Relaxed structures from a DFT study of atomic Pt adsorbed on Si-terminated PtSi(011) (axes b < a < c) precovered with 10.1 Si per nm²

They can include metastable forms and reference structures, such as a clean host or a free molecule. Learned potentials proposed many of the starting structures, and made any amorphous part.

A slab (Pt49Si64), relaxed in rev-vdW-DF2 with the first 48 atoms held:
113
Lattice="13.2958 0 0 -5.9615 11.8844 0 0 0 22.5" pbc="T T F"
Si 6.135 1.099 6
Si 12.101 1.52 6
Si 1.321 4.07 6
Si 7.286 4.491 6
Si -3.494 7.041 6
Si 2.472 7.462 6
Si 4.988 10.012 6
Si -2.342 10.433 6
Pt 3.877 0.831 6.859
Pt 8.06 2.352 6.859
Pt -0.938 3.802 6.859
Pt 3.245 5.323 6.859
Pt 7.544 6.773 6.859
Pt -1.569 8.294 6.859
Pt 2.729 9.744 6.859
Pt 6.912 11.265 6.859
Pt 10.164 0.376 7.21
Pt 1.167 1.826 7.21
Pt 5.35 3.347 7.21
Pt 9.648 4.797 7.21
Pt 0.535 6.318 7.21
Pt 4.834 7.768 7.21
Pt -4.279 9.289 7.21
Pt 0.019 10.739 7.21
Si 7.906 0.108 8.069
Si 10.422 2.658 8.069
Si 3.091 3.079 8.069
Si 5.607 5.629 8.069
Si -1.723 6.051 8.069
Si 0.793 8.601 8.069
Si 6.758 9.022 8.069
Si -4.021 11.572 8.069
Si 4.608 0.151 9.099
Si 7.124 2.701 9.099
Si -0.206 3.122 9.099
Si 2.31 5.672 9.099
Si 8.275 6.093 9.099
Si -2.505 8.643 9.099
Si 3.461 9.065 9.099
Si 5.977 11.615 9.099
Pt 0.567 0.984 9.958
Pt 4.866 2.433 9.958
Pt 9.049 3.955 9.958
Pt 0.051 5.405 9.958
Pt 4.234 6.926 9.958
Pt 8.533 8.376 9.958
Pt -0.58 9.897 9.958
Pt 3.719 11.347 9.958
Pt 6.973 0.465 10.311
Pt 11.158 1.996 10.281
Pt 2.175 3.446 10.28
Pt 6.336 4.955 10.282
Pt -2.652 6.406 10.268
Pt 1.549 7.937 10.277
Pt 5.832 9.387 10.277
Pt -3.29 10.91 10.358
Si -0.709 7.614 11.131
Si 8.888 1.699 11.213
Si -1.903 4.256 11.212
Si 4.076 4.662 11.237
Si 6.568 7.22 11.185
Si 1.798 10.201 11.212
Si 7.762 10.616 11.219
Si 2.9 1.302 11.282
Si -0.389 1.263 12.218
Si 5.45 1.661 12.219
Si 8.045 4.16 12.191
Si 0.715 4.676 12.204
Si 3.329 7.152 12.233
Si 9.191 7.668 12.238
Si -1.627 10.149 12.185
Si 4.391 10.621 12.215
Pt 10.602 1.041 12.907
Pt 1.497 2.561 12.918
Pt 5.783 3.923 12.897
Pt 9.933 5.452 12.865
Pt 1.045 6.984 12.937
Pt 5.242 8.469 12.935
Pt 0.295 11.376 12.932
Pt -3.811 9.987 13.165
Pt -1.768 7.836 13.328
Pt 6.703 10.953 13.448
Pt 7.903 1.957 13.521
Pt -1.207 3.525 13.501
Pt 7.232 6.396 13.499
Pt 3.123 4.995 13.563
Pt 2.579 9.454 13.562
Pt 3.534 0.631 13.678
Si 0.217 9.13 13.965
Si 7.525 8.699 14.136
Si 9.767 3.341 14.458
Si -0.739 5.712 14.507
Si 2.854 11.727 14.518
Si 1.309 0.257 14.621
Si 4.019 2.829 14.595
Si 4.948 6.338 14.555
Si 0.472 2.447 15.223
Si 8.87 5.43 15.203
Si -0.735 11.681 15.199
Si 11.078 0.245 15.253
Si 6.308 3.053 15.255
Si 1.508 6.036 15.299
Si 4.206 8.491 15.336
Si -2.539 9.038 15.564
Si -2.5 6.711 15.711
Si -4.729 10.027 15.838
Si 2.289 3.865 15.943
Si 7.19 0.971 16
Si 11.501 2.472 16.006
Si 6.647 5.306 16.018
Si 1.902 8.34 16.026
Si 5.982 10.072 15.967
Pt -0.313 9.547 16.163

A slab (Pt49Si64), relaxed in rev-vdW-DF2 with the first 48 atoms held:
113
Lattice="13.2958 0 0 -5.9615 11.8844 0 0 0 22.5" pbc="T T F"
Si 6.135 1.099 6
Si 12.101 1.52 6
Si 1.321 4.07 6
Si 7.286 4.491 6
Si -3.494 7.041 6
Si 2.472 7.462 6
Si 4.988 10.012 6
Si -2.342 10.433 6
Pt 3.877 0.831 6.859
Pt 8.06 2.352 6.859
Pt -0.938 3.802 6.859
Pt 3.245 5.323 6.859
Pt 7.544 6.773 6.859
Pt -1.569 8.294 6.859
Pt 2.729 9.744 6.859
Pt 6.912 11.265 6.859
Pt 10.164 0.376 7.21
Pt 1.167 1.826 7.21
Pt 5.35 3.347 7.21
Pt 9.648 4.797 7.21
Pt 0.535 6.318 7.21
Pt 4.834 7.768 7.21
Pt -4.279 9.289 7.21
Pt 0.019 10.739 7.21
Si 7.906 0.108 8.069
Si 10.422 2.658 8.069
Si 3.091 3.079 8.069
Si 5.607 5.629 8.069
Si -1.723 6.051 8.069
Si 0.793 8.601 8.069
Si 6.758 9.022 8.069
Si -4.021 11.572 8.069
Si 4.608 0.151 9.099
Si 7.124 2.701 9.099
Si -0.206 3.122 9.099
Si 2.31 5.672 9.099
Si 8.275 6.093 9.099
Si -2.505 8.643 9.099
Si 3.461 9.065 9.099
Si 5.977 11.615 9.099
Pt 0.567 0.984 9.958
Pt 4.866 2.433 9.958
Pt 9.049 3.955 9.958
Pt 0.051 5.405 9.958
Pt 4.234 6.926 9.958
Pt 8.533 8.376 9.958
Pt -0.58 9.897 9.958
Pt 3.719 11.347 9.958
Pt 11.153 1.994 10.272
Pt 2.16 3.459 10.274
Pt 6.336 4.955 10.275
Pt -2.648 6.408 10.27
Pt 1.549 7.936 10.294
Pt 5.845 9.397 10.297
Pt -3.282 10.919 10.295
Pt 6.973 0.442 10.353
Si 2.886 1.318 11.199
Si 8.892 1.682 11.236
Si -1.893 4.248 11.196
Si 4.075 4.67 11.222
Si 6.578 7.219 11.177
Si -0.692 7.617 11.161
Si 1.781 10.19 11.254
Si 7.75 10.637 11.251
Si -0.401 1.224 12.217
Si 5.502 1.628 12.203
Si 8.061 4.136 12.195
Si 0.713 4.722 12.215
Si 3.313 7.203 12.236
Si 9.244 7.615 12.206
Si -1.59 10.083 12.189
Si 4.387 10.601 12.24
Pt 10.624 1.008 12.894
Pt 1.445 2.575 12.892
Pt 5.784 3.907 12.879
Pt 9.963 5.417 12.859
Pt 5.293 8.483 12.947
Pt -3.88 9.92 12.926
Pt 1.025 7.013 12.992
Pt 0.26 11.325 13.046
Pt -1.77 7.857 13.324
Pt 7.271 6.339 13.45
Pt 3.494 0.69 13.489
Pt -1.214 3.534 13.5
Pt 3.129 5.01 13.527
Pt 7.893 1.971 13.552
Pt 2.546 9.498 13.578
Pt 6.749 10.94 13.639
Si 7.622 8.627 14.071
Si 0.234 9.119 14.386
Si 1.221 0.431 14.549
Si 4.011 2.851 14.513
Si 9.752 3.39 14.488
Si -0.668 5.682 14.529
Si 4.98 6.342 14.511
Si 2.802 11.76 14.552
Si 0.43 2.562 15.244
Si 6.294 3.055 15.249
Si 8.893 5.494 15.227
Si -0.891 11.751 15.184
Si 10.968 0.351 15.296
Si 1.583 6.03 15.312
Si 4.213 8.495 15.278
Si -2.421 6.767 15.63
Si -1.79 9.007 15.671
Pt -3.088 10.93 15.691
Si 2.327 3.86 15.943
Si 7.071 0.932 16.017
Si 11.461 2.555 16.043
Si 6.646 5.326 15.989
Si 8.092 9.883 15.96
Si 5.765 10.185 16.018
Si 1.964 8.315 16.067

A slab (Pt49Si64), relaxed in rev-vdW-DF2 with the first 48 atoms held:
113
Lattice="13.2958 0 0 -5.9615 11.8844 0 0 0 22.5" pbc="T T F"
Si 6.135 1.099 6
Si 12.101 1.52 6
Si 1.321 4.07 6
Si 7.286 4.491 6
Si -3.494 7.041 6
Si 2.472 7.462 6
Si 4.988 10.012 6
Si -2.342 10.433 6
Pt 3.877 0.831 6.859
Pt 8.06 2.352 6.859
Pt -0.938 3.802 6.859
Pt 3.245 5.323 6.859
Pt 7.544 6.773 6.859
Pt -1.569 8.294 6.859
Pt 2.729 9.744 6.859
Pt 6.912 11.265 6.859
Pt 10.164 0.376 7.21
Pt 1.167 1.826 7.21
Pt 5.35 3.347 7.21
Pt 9.648 4.797 7.21
Pt 0.535 6.318 7.21
Pt 4.834 7.768 7.21
Pt -4.279 9.289 7.21
Pt 0.019 10.739 7.21
Si 7.906 0.108 8.069
Si 10.422 2.658 8.069
Si 3.091 3.079 8.069
Si 5.607 5.629 8.069
Si -1.723 6.051 8.069
Si 0.793 8.601 8.069
Si 6.758 9.022 8.069
Si -4.021 11.572 8.069
Si 4.608 0.151 9.099
Si 7.124 2.701 9.099
Si -0.206 3.122 9.099
Si 2.31 5.672 9.099
Si 8.275 6.093 9.099
Si -2.505 8.643 9.099
Si 3.461 9.065 9.099
Si 5.977 11.615 9.099
Pt 0.567 0.984 9.958
Pt 4.866 2.433 9.958
Pt 9.049 3.955 9.958
Pt 0.051 5.405 9.958
Pt 4.234 6.926 9.958
Pt 8.533 8.376 9.958
Pt -0.58 9.897 9.958
Pt 3.719 11.347 9.958
Pt 11.151 1.994 10.279
Pt 2.162 3.455 10.277
Pt 6.34 4.959 10.283
Pt -2.65 6.413 10.27
Pt 1.544 7.935 10.295
Pt 5.837 9.391 10.28
Pt -3.274 10.914 10.306
Pt 6.972 0.445 10.355
Si 2.887 1.315 11.205
Si 8.89 1.688 11.226
Si -1.899 4.255 11.195
Si 4.081 4.665 11.217
Si 6.578 7.224 11.183
Si -0.698 7.618 11.163
Si 1.773 10.191 11.247
Si 7.769 10.609 11.198
Si -0.412 1.245 12.201
Si 5.507 1.634 12.212
Si 8.056 4.144 12.191
Si 0.707 4.714 12.217
Si 3.306 7.188 12.23
Si 9.219 7.64 12.228
Si -1.594 10.095 12.198
Si 4.371 10.618 12.229
Pt 10.604 1.04 12.912
Pt 1.445 2.57 12.905
Pt 5.794 3.924 12.9
Pt 9.947 5.426 12.859
Pt 5.258 8.472 12.922
Pt 1.018 7.007 12.995
Pt -3.883 9.954 12.979
Pt 0.272 11.321 13.058
Pt -1.79 7.861 13.323
Pt 6.719 10.919 13.445
Pt 3.505 0.687 13.487
Pt 7.886 1.956 13.538
Pt -1.219 3.532 13.493
Pt 3.131 4.996 13.516
Pt 7.277 6.407 13.46
Pt 2.55 9.48 13.558
Si 7.659 8.704 14.201
Si 0.243 9.114 14.377
Si 1.185 0.329 14.517
Si 4.019 2.835 14.518
Si 9.759 3.36 14.471
Si -0.675 5.678 14.533
Si 4.982 6.346 14.497
Si 2.827 11.734 14.535
Si 0.426 2.498 15.223
Si 8.9 5.474 15.214
Si -0.923 11.713 15.199
Si 11.024 0.227 15.273
Si 6.303 3.043 15.259
Si 1.591 6.018 15.305
Si 4.254 8.502 15.286
Si -2.435 6.763 15.631
Si -1.774 8.998 15.673
Pt -3.154 10.872 15.659
Si 2.313 3.829 15.916
Si 6.026 10.061 15.858
Si 7.071 0.896 15.975
Si 11.465 2.461 16.006
Si 6.653 5.327 15.98
Si 1.988 8.311 16.051
Si 8.35 9.389 16.394

A slab (Pt49Si64), relaxed in rev-vdW-DF2 with the first 48 atoms held:
113
Lattice="13.2958 0 0 -5.9615 11.8844 0 0 0 22.5" pbc="T T F"
Si 6.135 1.099 6
Si 12.101 1.52 6
Si 1.321 4.07 6
Si 7.286 4.491 6
Si -3.494 7.041 6
Si 2.472 7.462 6
Si 4.988 10.012 6
Si -2.342 10.433 6
Pt 3.877 0.831 6.859
Pt 8.06 2.352 6.859
Pt -0.938 3.802 6.859
Pt 3.245 5.323 6.859
Pt 7.544 6.773 6.859
Pt -1.569 8.294 6.859
Pt 2.729 9.744 6.859
Pt 6.912 11.265 6.859
Pt 10.164 0.376 7.21
Pt 1.167 1.826 7.21
Pt 5.35 3.347 7.21
Pt 9.648 4.797 7.21
Pt 0.535 6.318 7.21
Pt 4.834 7.768 7.21
Pt -4.279 9.289 7.21
Pt 0.019 10.739 7.21
Si 7.906 0.108 8.069
Si 10.422 2.658 8.069
Si 3.091 3.079 8.069
Si 5.607 5.629 8.069
Si -1.723 6.051 8.069
Si 0.793 8.601 8.069
Si 6.758 9.022 8.069
Si -4.021 11.572 8.069
Si 4.608 0.151 9.099
Si 7.124 2.701 9.099
Si -0.206 3.122 9.099
Si 2.31 5.672 9.099
Si 8.275 6.093 9.099
Si -2.505 8.643 9.099
Si 3.461 9.065 9.099
Si 5.977 11.615 9.099
Pt 0.567 0.984 9.958
Pt 4.866 2.433 9.958
Pt 9.049 3.955 9.958
Pt 0.051 5.405 9.958
Pt 4.234 6.926 9.958
Pt 8.533 8.376 9.958
Pt -0.58 9.897 9.958
Pt 3.719 11.347 9.958
Pt 6.973 0.471 10.308
Pt 11.162 2 10.28
Pt 2.177 3.445 10.281
Pt 6.341 4.963 10.287
Pt -2.657 6.41 10.268
Pt 1.536 7.931 10.274
Pt 5.84 9.386 10.277
Pt -3.286 10.91 10.333
Si 8.894 1.697 11.216
Si -1.905 4.261 11.214
Si 4.087 4.655 11.235
Si 6.586 7.222 11.209
Si -0.725 7.616 11.162
Si 1.788 10.201 11.194
Si 7.762 10.609 11.212
Si 2.898 1.302 11.27
Si -0.382 1.244 12.218
Si 5.473 1.688 12.219
Si 8.06 4.172 12.195
Si 0.709 4.665 12.198
Si 3.307 7.135 12.221
Si -1.633 10.146 12.198
Si 4.383 10.606 12.205
Si 9.179 7.679 12.273
Pt 10.609 1.021 12.897
Pt 1.496 2.558 12.922
Pt 5.811 3.956 12.919
Pt 9.939 5.463 12.871
Pt 1.027 6.967 12.937
Pt 5.204 8.439 12.893
Pt 0.292 11.387 12.929
Pt -3.857 10.01 13.062
Pt -1.774 7.858 13.4
Pt 6.695 10.925 13.432
Pt 7.916 1.961 13.523
Pt -1.208 3.488 13.489
Pt 7.268 6.478 13.544
Pt 2.538 9.446 13.51
Pt 3.547 0.647 13.641
Pt 3.128 4.972 13.553
Si 0.206 9.138 13.979
Si 7.524 8.751 14.389
Si 9.781 3.33 14.471
Si -0.714 5.658 14.503
Si 4.953 6.342 14.525
Si 2.864 11.711 14.492
Si 1.311 0.201 14.604
Si 4.039 2.825 14.597
Si 11.092 0.125 15.233
Si 0.483 2.393 15.221
Si 8.888 5.438 15.216
Si -0.733 11.75 15.195
Si 6.321 3.058 15.271
Si 1.524 5.986 15.287
Si 4.161 8.486 15.28
Si -2.436 6.64 15.735
Si -2.163 8.931 15.731
Si -4.241 9.979 15.688
Si 2.294 3.822 15.932
Si 7.228 0.977 16.005
Si 11.502 2.37 15.974
Si 6.655 5.324 16.026
Si 5.963 9.922 15.959
Si 1.954 8.248 16.062
Pt -0.026 9.701 16.206

A slab (Pt48Si64), relaxed in rev-vdW-DF2 with the first 48 atoms held:
112
Lattice="13.2958 0 0 -5.9615 11.8844 0 0 0 22.5" pbc="T T F"
Si 6.135 1.099 6
Si 12.101 1.52 6
Si 1.321 4.07 6
Si 7.286 4.491 6
Si -3.494 7.041 6
Si 2.472 7.462 6
Si 4.988 10.012 6
Si -2.342 10.433 6
Pt 3.877 0.831 6.859
Pt 8.06 2.352 6.859
Pt -0.938 3.802 6.859
Pt 3.245 5.323 6.859
Pt 7.544 6.773 6.859
Pt -1.569 8.294 6.859
Pt 2.729 9.744 6.859
Pt 6.912 11.265 6.859
Pt 10.164 0.376 7.21
Pt 1.167 1.826 7.21
Pt 5.35 3.347 7.21
Pt 9.648 4.797 7.21
Pt 0.535 6.318 7.21
Pt 4.834 7.768 7.21
Pt -4.279 9.289 7.21
Pt 0.019 10.739 7.21
Si 7.906 0.108 8.069
Si 10.422 2.658 8.069
Si 3.091 3.079 8.069
Si 5.607 5.629 8.069
Si -1.723 6.051 8.069
Si 0.793 8.601 8.069
Si 6.758 9.022 8.069
Si -4.021 11.572 8.069
Si 4.608 0.151 9.099
Si 7.124 2.701 9.099
Si -0.206 3.122 9.099
Si 2.31 5.672 9.099
Si 8.275 6.093 9.099
Si -2.505 8.643 9.099
Si 3.461 9.065 9.099
Si 5.977 11.615 9.099
Pt 0.567 0.984 9.958
Pt 4.866 2.433 9.958
Pt 9.049 3.955 9.958
Pt 0.051 5.405 9.958
Pt 4.234 6.926 9.958
Pt 8.533 8.376 9.958
Pt -0.58 9.897 9.958
Pt 3.719 11.347 9.958
Pt 6.973 0.459 10.336
Pt 11.155 1.998 10.276
Pt 2.171 3.45 10.28
Pt 6.338 4.949 10.28
Pt -2.642 6.414 10.279
Pt 1.547 7.937 10.275
Pt 5.839 9.393 10.282
Pt -3.286 10.912 10.332
Si 8.887 1.7 11.223
Si -1.907 4.256 11.21
Si 4.082 4.657 11.229
Si 6.575 7.216 11.178
Si -0.692 7.618 11.174
Si 1.77 10.2 11.23
Si 7.755 10.635 11.243
Si 2.879 1.302 11.257
Si -0.409 1.244 12.222
Si 5.43 1.634 12.219
Si 8.064 4.17 12.208
Si 0.69 4.695 12.216
Si 3.332 7.151 12.229
Si 9.216 7.63 12.2
Si -1.554 10.121 12.174
Si 4.407 10.615 12.221
Pt 10.6 1.031 12.895
Pt 1.456 2.565 12.903
Pt 5.784 3.893 12.895
Pt 9.973 5.478 12.891
Pt 1.063 6.969 12.937
Pt 5.262 8.468 12.937
Pt -3.783 9.904 13.024
Pt 0.299 11.402 13.006
Pt -1.667 7.845 13.413
Pt 7.903 1.982 13.535
Pt -1.237 3.555 13.516
Pt 3.126 4.959 13.539
Pt 7.237 6.354 13.48
Pt 2.565 9.449 13.496
Pt 6.709 10.945 13.532
Pt 3.455 0.589 13.623
Si 7.566 8.661 14.077
Si 0.227 9.183 14.339
Si 9.723 3.415 14.51
Si 2.768 11.713 14.511
Si 1.241 0.383 14.598
Si 3.982 2.783 14.558
Si -0.787 5.752 14.553
Si 4.958 6.28 14.553
Si 0.415 2.533 15.242
Si 6.281 2.957 15.242
Si 8.902 5.565 15.235
Si -1.033 11.28 15.167
Si 10.963 0.28 15.258
Si 1.492 6.019 15.27
Si 4.2 8.465 15.261
Si -2.666 9.303 15.3
Si -2.482 6.927 15.81
Si -5.003 10.126 15.812
Si 6.907 0.712 15.87
Si 2.288 3.874 15.936
Si 11.441 2.496 16.009
Si 6.655 5.235 15.977
Si 1.88 8.321 15.961
Si 5.844 10.123 15.998
